First-principles data

ordered LiTa0.5Nb0.5O3 (R3, rhombohedral); PBEsol; energy relative to the composition-weighted average of LiNbO3 and LiTaO3 in their R3c forms: 1.792 meV per atom